First-principles data

α-cristobalite SiO<sub>2</sub>(101) with a single-silanol density of 4.9 nm⁻², band of the rock of CH3 bonded to Si (the 3rd highest in wavenumber of 3 such; one mode per cell) at the reacting site before the step O-SiMe3* + ZnEt2 → O-ZnEt* + SiMe3Et (earlier: SiMe3(NMe2) binds at O-H and loses NMe2 as HNMe2), cell area 1.6 nm² by r2SCAN+rVV10 (remark: not checked against measurements; less sure, as it couples to atoms that were held) → infrared intensity (per cell, field normal to the surface) 0.1 km/mol
clean Si(001)-2×1, band of the symmetric Si-H stretch of SiH2 bonded to C and Ge (one mode per cell) at the reacting site after the step SiH3CH3(g) → SiH2CH3* + H* (at neighbouring atoms of two dimers in one row (bare Ge and bare Ge)), 2.4 nm² cell by r2SCAN+rVV10 (remark: not checked against measurements; the product may have lower forms) → infrared intensity (per cell, field normal to the surface) 28 km/mol
Ir(111), with a quarter layer of O in fcc hollows (2×2), band of the symmetric C-H stretch of CH2 bonded to C and Ir (one mode per cell) at the reacting site after the step Ru(EtCp)2 → C14H17Ru* + H* (Ru(EtCp)2 dissociates at a C-H bond of an ethyl's CH3), cell area 1.0 nm² by rev-vdW-DF2 (remark: not checked against measurements; the product may have lower forms) → infrared intensity (per cell, field normal to the surface) 0.1 km/mol
β-Si<sub>3</sub>N<sub>4</sub>(0001) functionalized with NH<sub>2</sub> at 6.0/nm² and NH at 6.0/nm², band of the antisymmetric Mo-F stretch of F bonded to Mo (2 modes per cell) at the reacting site after the step N-MoF5* + N2H4 → N-MoF4(NHNH2)* + HF (earlier: MoF6 binds at N-H and loses F as HF; one surface proton had also moved), cell area 1.5 nm² by PBEsol (remark: not checked against measurements; the product may have lower forms; less sure, as it couples to atoms that were held; rough, from few k-points) → infrared intensity (per cell, summed over both in-plane directions) 450 km/mol
amorphous InGaZnO<sub>4</sub> with 6.9 OH/nm², band of the C-N stretch of NH bonded to C and Si (mixed with the rock of CH3 bonded to C; Si-N stretch of NH bonded to C and Si; one mode per cell) at the reacting site before the step O-SiH2(NHtBu)* + H2O → O-SiH2(OH)* + tBuNH2 (earlier: SiH2(NHtBu)2 binds at O-H and loses NHtBu as tBuNH2), cell area 1.2 nm² by PBEsol (remark: not checked against measurements; one small patch, and a learned potential made the glass) → infrared intensity (per cell, field normal to the surface) 3.6 km/mol
bare W(110), band of the S-C stretch of CH2 bonded to C and S (one mode per cell) at the reacting site after the step EtSH → SEt* + H* (EtSH dissociates at a bond to H), 1.1 nm² cell by PBEsol (remark: not checked against measurements; the product may have lower forms) → infrared intensity (per cell, field normal to the surface) 1.0 km/mol
pristine Ru(0001), band of the rock of NH2 bonded to two Ru (one mode per cell) at the reacting site before the step NH2* → NH* + H* (earlier: NH2 is adsorbed alone), cell area 1.0 nm² by PBEsol (remark: not checked against measurements) → infrared intensity (per cell, field normal to the surface) 0.0 km/mol
2×1-reconstructed (100) face of germanium with one hydrogen atom chemisorbed on every dimer atom, band of the N-C stretch of CH2 bonded to C and N (mixed with the rock of CH3 bonded to N; the higher in wavenumber of 2 such; one mode per cell) at the reacting site after the step Ge-H* + Hf(NEtMe)4 → Ge-Hf(NEtMe)3* + HNEtMe, cell area 1.3 nm² by PBEsol (remark: not checked against measurements; the product may have lower forms) → infrared intensity (per cell, field normal to the surface) 17 km/mol